Calculated properties

- zinc-blende GaP (No. 216), manganese substitutional on gallium (Mn_Ga), charge 0, spin 2, about C3v symmetry, nucleus: P with 3 Ga at 2.34 to 2.35 Å and 1 Mn at 2.40 Å, 2.4 Å from the atom with the most spin, mean of 3 alike: hybrid DFT (HSE06) (remark: the isotropic part lacks core polarization) isotropic ³¹P hyperfine coupling constant -4.72 MHz, axial hyperfine parameter b of phosphorus-31 (with A∥ = a + 2b) -4.14 MHz
- zinc-blende InP, cadmium-carbon pair (Cd_In–C_P), charge -1, spin 1/2, about C3v symmetry, nucleus: P with 3 In at 2.53 to 2.55 Å and 1 Cd at 2.56 Å, 4.3 Å from the atom with the most spin, mean of 3 alike: r2SCAN on HSE06 geometries (remark: the isotropic part lacks core polarization) isotropic ³¹P hyperfine coupling constant 13.5 MHz, axial hyperfine parameter b of phosphorus-31 (with A∥ = a + 2b) 9.28 MHz